| crystal | system | theory | remark | Bader charge of Ru (ground state) [e] | Bader charge of Ru (with the core hole, counting its charge) [e] |
|---|---|---|---|---|---|
| bare Ru(0001) slab | surface Ru atom (bonded to H and 9 Ru; level with the adsorbate-free surface's top heavy atom) beside intact adsorbed SiH2(NHtBu)2, adsorbate coverage of 0.63 per nm² | r2SCAN on r2SCAN+rVV10 geometries | at best metastable, as a reacted form is lower | -0.02 | -0.28 |